DFT results

With r2SCAN, we obtain for the (011) surface of CoPd5Si3 [Amm2] an E_surf of 1.60 J m⁻².
With r2SCAN, we obtain for CaMgO2 [Pmn21] a crystal density of 3.15 g/cm^3, a formation energy ΔE_cp relative to the most competing phases of 70 meV atom⁻¹ and a cohesive energy (E_coh) of 5.39 eV atom⁻¹.
Calculations on VNi2O4 [Cmmm, #65] with r2SCAN+U yield a formation energy from the elements of -1.68 eV atom⁻¹.
With r2SCAN, we obtain for Cr6B [Cmcm, #63] a formation energy from the elements of 0.00 eV atom⁻¹.
Calculations on Cu2RuO5 [Immm] with r2SCAN yield a V/N of 11.3 Å^3/atom.
With r2SCAN, we obtain for the (11-21) facet of Nb2CrN3 [P-62m, #189] an E_surf of 2.43 J m⁻².
Calculations on the (102) surface of Hg2AsBr [I-42d] with r2SCAN+rVV10 yield an E_surf of 0.25 J m⁻².
With r2SCAN+DMFT at 600 K with a fixed double counting, we obtain for Rh2Ac5 [C2/c, #15] a DMFT magnetic-ion character of the band-edge states (lesser of the two edge values, 0 if there is no gap or a broad band defines it) of 0.00 %.
Calculations on VMnSe3F [R-3m, #166] with r2SCAN+rVV10 yield a crystal density of 5.35 g/cm^3, a formation energy ΔE_cp relative to the most competing phases of 74 meV atom⁻¹, a cohesive energy (E_coh) of 4.18 eV atom⁻¹ and a DOS(E_F) of 0.26 per eV per atom.
With r2SCAN+U+rVV10, we obtain for Fe3LiO2Cl6 [P-3m1, #164] a maximum on-site magnetic moment of 3.89 μB, a saturation magnetization of 0.00 T and an E(lowest non-FM order) − E(FM) of -32 meV per magnetic atom.
Calculations on BiIn2Se [R-3m, #166] (ISPIN = 1) with r2SCAN+rVV10 yield a formation energy from the elements of -0.25 eV atom⁻¹.
Calculations on V6Al2Mg19O28 [R3, #146] with r2SCAN+U yield a maximum on-site magnetic moment of 2.18 μB, a saturation magnetization of 0.00 T and an E(lowest non-FM order) − E(FM) of -246 meV per magnetic atom.
Calculations on NbBa3O6 [P1, #1] with HSE06 yield a calculated band gap of 2.39 eV.
With r2SCAN+U+rVV10, we obtain for Y2CoSnO6 [P21/c] a maximum on-site magnetic moment of 2.53 μB and an E(lowest non-FM order) − E(FM) of -68 meV per magnetic atom.
With vdW-DF3-opt2, we obtain for YRb2SbS4 [R-3m, #166] a crystal density of 3.93 g/cm^3 and a formation energy ΔE_cp relative to the most competing phases of 18 meV atom⁻¹.
Calculations on MoWO5 [I-42d, #122] with r2SCAN+rVV10 yield a maximum on-site magnetic moment of 0.06 μB, a saturation magnetization of 0.00 T and an absolute spin polarisation at the Fermi level of 0.00 %.